## the gas-phase dissociative ionization e⁻ + InMe(vinyl) → In(vinyl)⁺ + CH3 + 2 e⁻
r²SCAN-D4//ωB97X-D3(BJ) results
remark: not checked against measurements
thermochemical threshold energy at 0 K: 8.39 eV

## the gas-phase dissociative ionization e⁻ + Ir(NH3) → Ir⁺ + NH3 + 2 e⁻
ωB97M-V//ωB97X-D3(BJ) results
remark: not checked against measurements; a ground state's spin is unsure
thermochemical threshold energy at 0 K: 9.85 eV

## the gas-phase dissociative electron attachment e⁻ + Si(vinyl)F2 → SiF2 + C2H3⁻
PBE0-D3(BJ)//ωB97X-D3(BJ) results
remark: not checked against measurements
thermochemical threshold energy at 0 K: 1.70 eV

## the gas-phase dissociative electron attachment e⁻ + AlClBr2 → AlBr2 + Cl⁻
PBE0-D3(BJ)//ωB97X-D3(BJ) results
remark: not checked against measurements
thermochemical threshold energy at 0 K: 1.22 eV

## the gas-phase ion-pair formation e⁻ + CoCp(CO)(NH3) → Co(CO)(NH3)⁺ + Cp⁻ + e⁻
ωB97M-V//ωB97X-D3(BJ) results
remark: not checked against measurements; a ground state's spin is unsure
thermochemical threshold energy at 0 K: 6.80 eV

## gas-phase dissociative ionization e⁻ + c-C4H6F2 → C4H6F (SMILES F[C]1CCC1) + F⁺ + 2 e⁻, parent molecule: 1,1-difluorocyclobutane
r²SCAN-D4//ωB97X-D3(BJ) results
thermochemical threshold energy at 0 K: 22.59 eV

## gas-phase reaction e + IrFCl3 → IrCl3 + F⁺ + 2e
B2GP-PLYP-D3(BJ)//ωB97X-D3(BJ) results
remark: not checked against measurements
thermochemical threshold energy at 0 K: 20.49 eV

## gas-phase ion-pair formation e⁻ + InMe(iPr) → InMe⁻ + iPr⁺ + e⁻
ωB97M-V//ωB97X-D3(BJ) results
remark: not checked against measurements
thermochemical threshold energy at 0 K: 7.84 eV

## gas-phase dissociative ionization e⁻ + CF3COMe → CF3CO + CH3⁺ + 2 e⁻, parent molecule: 1,1,1-trifluoroacetone
ωB97M-V//ωB97X-D3(BJ) results
thermochemical threshold energy at 0 K: 13.56 eV

## gas-phase dissociative ionization e⁻ + Se(SMe)2 → Se(SMe) + SMe⁺ + 2 e⁻
r²SCAN-D4//ωB97X-D3(BJ) results
remark: not checked against measurements
thermochemical threshold energy at 0 K: 11.10 eV

## the gas-phase dissociative ionization e⁻ + SnH3Ph → SnH3⁺ + Ph + 2 e⁻
r²SCAN-D4//ωB97X-D3(BJ) results
remark: not checked against measurements
thermochemical threshold energy at 0 K: 10.75 eV

## the gas-phase dissociative ionization e⁻ + Mo(vinyl)F5 → Mo(vinyl)F4 + F⁺ + 2 e⁻
PBE0-D3(BJ)//ωB97X-D3(BJ) results
remark: not checked against measurements
thermochemical threshold energy at 0 K: 20.45 eV

## the gas-phase dissociative electron attachment e⁻ + Hdmap → CH3CH(CH2)OH + NMe2⁻, parent molecule: 1-dimethylamino-2-propanol
CCSD(T)//ωB97X-D3(BJ) results
remark: not checked against measurements
thermochemical threshold energy at 0 K: 2.98 eV

## gas-phase ion-pair formation e⁻ + Y(tBu)Cl2 → YCl2⁻ + tBu⁺ + e⁻
r²SCAN-D4//ωB97X-D3(BJ) results
remark: not checked against measurements
thermochemical threshold energy at 0 K: 7.91 eV

## gas-phase ion-pair dissociation e⁻ + SiHF3 → SiF3⁺ + H⁻ + e⁻
CCSD(T)//ωB97X-D3(BJ) results
remark: not checked against measurements
thermochemical threshold energy at 0 K: 12.65 eV

## gas-phase dissociative ionization e⁻ + Hf(NMe2)3(OMe) → Hf(NMe2)3 + OCH3⁺ (rearranged) + 2 e⁻
ωB97M-V//ωB97X-D3(BJ) results
remark: not checked against measurements
thermochemical threshold energy at 0 K: 12.47 eV

## gas-phase dissociative electron attachment e⁻ + HfCl3(OiPr) → HfCl3 + OiPr⁻
r²SCAN-D4//ωB97X-D3(BJ) results
remark: not checked against measurements
thermochemical threshold energy at 0 K: 3.63 eV

## the gas-phase dissociative ionization e⁻ + GeFI → GeF⁺ + I + 2 e⁻
ωB97M-V//ωB97X-D3(BJ) results
remark: not checked against measurements
thermochemical threshold energy at 0 K: 10.19 eV

## gas-phase ion-pair formation e⁻ + APTES → Si(OEt)3⁻ + NH2CH2CH2CH2⁺ (rearranged) + e⁻, parent molecule: (3-aminopropyl)triethoxysilane
PBE0-D3(BJ)//ωB97X-D3(BJ) results
remark: not checked against measurements
thermochemical threshold energy at 0 K: 8.29 eV

## the gas-phase dissociative electron attachment e⁻ + TiCl(NH2)2 → Ti(NH2)2 + Cl⁻
ωB97M-V//ωB97X-D3(BJ) results
remark: not checked against measurements
thermochemical threshold energy at 0 K: 1.44 eV

## the gas-phase dissociative ionization e⁻ + SH(OMe) → S(OMe)⁺ + H + 2 e⁻
ωB97M-V//ωB97X-D3(BJ) results
remark: not checked against measurements
thermochemical threshold energy at 0 K: 12.15 eV

## gas-phase reaction e + CF2ClI → CFClI + F⁺ + 2e
PBE0-D3(BJ)//ωB97X-D3(BJ) results
thermochemical threshold energy at 0 K: 22.08 eV

## the gas-phase dissociative ionization e⁻ + Hf(SiH3)4 → Hf(SiH3)3⁺ (rearranged) + SiH3 + 2 e⁻
PBE0-D3(BJ)//ωB97X-D3(BJ) results
remark: not checked against measurements
thermochemical threshold energy at 0 K: 9.15 eV

## CHI⁻ + Br dissociation channel of electron attachment to an isolated CHBrI molecule
B2GP-PLYP-D3(BJ)//ωB97X-D3(BJ) results
remark: not checked against measurements
thermochemical threshold energy at 0 K: 1.39 eV